reaction Sc(CH3C(O)CHC(CH2)O)(acac)* → Sc(acac)* + CH3C(O)CHC(CH2)O* on Sc/Si-terminated ScSi(010) (axes c < a < b), acac: acetylacetonate
functional: r2SCAN+rVV10//rev-vdW-DF2
remark: this method puts whole depositions too far uphill
reaction energy (each species adsorbed separately): 1.78 eV

surface reaction Ta(CH3)2(NH)Cl* → Ta(CH3)(NH)Cl* + CH3* on the N termination of ε-phase TaN(10-11)
functional: RPBE//rev-vdW-DF2
remark: this method puts whole depositions too far uphill
reaction energy (each species adsorbed separately): -0.61 eV

AlN (10-10) surface, OH:Al = 1:1 and H:N = 1:1 in the top layer, OH on Al and H on N, reaction O-H* + Ti(NMe2)4 → O-Ti(NMe2)3* + HNMe2 (first ligand exchange), cell cross-section 0.93 nm² parallel to the surface
functional: RPBE//r2SCAN+rVV10
remark: not checked against measurements; other bonds change too
reaction energy (from the separated reactants to the separated products): -0.13 eV
reaction energy (from the separated reactants to the adsorbed products, before desorption): 0.95 eV
desorption energy of the gaseous product: -1.08 eV

the reaction Mo(NH2)(PF3)2* → Mo(NH2)(PF3)* + PF3* on Mo/N-terminated β-Mo2N(001)
functional: optB88-vdW//rev-vdW-DF2
remark: this method puts whole depositions too far uphill
reaction energy (each species adsorbed separately): 0.15 eV

a-Si:H supercell of composition H12Si108 (hydrogen atomic fraction 10%), reaction Si-Si + H2S → Si-SH + H-Si of one molecule with one Si-Si bond, one bond chosen as typical (2.29 Å), attacked Si coordinated by 1 H and 3 Si, leaving Si by 4 Si, angles to the bond 103°, 113°, 123°
functional: r2SCAN+rVV10
remark: this method missed its lab check on reaction energies; a learned potential made the glass; other bonds change too; some cells of the glass have a lower form; the attacked bond doesn't fully break
reaction energy (from the free gas and the empty glass, negative if favourable): 1.32 eV

Co(CO)2* → Co(CO)* + CO* on the Al/Co-terminated CoAl(110) surface with 13.2 preadsorbed Al atoms/nm², 0.91 nm² of surface per periodic cell
functional: RPBE//rev-vdW-DF2
remark: this method puts whole depositions too far uphill
reaction energy (each species adsorbed separately): -0.12 eV

reaction Ir(Me-amd)(CO)* → Ir(Me-amd)* + CO* on Si-terminated IrSi(011) (axes b < a < c) precovered with 15.3 Si per nm², 1.57 nm² cell, Me-amd: N,N'-dimethylacetamidinate
functional: rev-vdW-DF2
remark: this method puts whole depositions too far uphill; the surface itself rearranges; the layer rearranges into a higher form than its reference, and a lower one may exist; the layer is metastable
reaction energy (each species adsorbed separately): -0.02 eV

amorphous WO3, reaction W-O + H2S → W-SH + H-O of one molecule with one W-O bond, at one 1.7 Å bond picked for a low transition state, with the attacked W bonded to 4 O, and the leaving O to 1 W
functional: r2SCAN+rVV10
remark: this method missed its lab check on reaction energies; a learned potential made the glass; other bonds change too; its cells are open ones, with large voids; the search is unsure in glasses with a metal; the attacked bond doesn't fully break
reaction energy (from the free gas and the empty glass, negative if favourable): -1.06 eV

reaction Cu(CF2C(O)CHC(CF3)O)(hfac)* → Cu(CF2C(O)CHC(CF3)O)* + hfac* on Al/Cu-terminated η2-CuAl(001) (axes b < c < a), hfac: hexafluoroacetylacetonate
functional: RPBE//rev-vdW-DF2
remark: this method puts whole depositions too far uphill
reaction energy (each species adsorbed separately): -0.60 eV

dissociation of adsorbed HCHO into CH2* and O* on Al-terminated NiAl(100)
functional: optB88-vdW//rev-vdW-DF2
remark: not checked against measurements
reaction energy (each species adsorbed separately): -1.47 eV

CoCl2* → CoCl* + Cl* on Co/Si-terminated CoSi(100) with 8.5 Cl/nm² preadsorbed, 1.17 nm² of surface per periodic cell
functional: rev-vdW-DF2
remark: this method puts whole depositions too far uphill; the surface itself rearranges; the layer rearranges into a higher form than its reference, and a lower one may exist; an adsorbed state may be short-lived; the products may have a lower form, or attract
reaction energy (each species adsorbed separately): 0.50 eV

HCOOH* → CHOH* + O* step on the (111) facet of Ir precovered with 1.9 hfac per nm², 1.61 nm² cell, hfac: hexafluoroacetylacetonate
functional: rev-vdW-DF2
remark: not checked against measurements
reaction energy (each species adsorbed separately): 0.23 eV